Formula & Case & Functional & Remark & Result \\
\hline
Si(110), with one H on each top Si atom, then modified (added H: 4.8 per nm²) & recoil ejection of H from the surface, kick along the outward normal to the H atom, which has 1 H-Si bond to the surface and is outermost, 1.25 nm² cell at 0 K & r2SCAN molecular dynamics & not checked against measurements & outward kinetic energy left to the H once it has escaped (estimated after a recoil of 4.049 eV) 0.11 eV; outward kinetic energy left to the H once it has escaped (estimated after a recoil of 5.634 eV) 1.75 eV \\
hydroxylated monoclinic HfO2(001), with 7.6 bridging OH per nm² & recoil ejection of H from the surface, kick along the outward normal to the H atom, which has 1 H-O bond to the surface and is outermost, 1.06 nm² cell at 0 K & r2SCAN molecular dynamics & not checked against measurements & outward kinetic energy left to the H once it has escaped (estimated after a recoil of 6.641 eV) 0.48 eV; outward kinetic energy left to the H once it has escaped (estimated after a recoil of 7.462 eV) 1.61 eV \\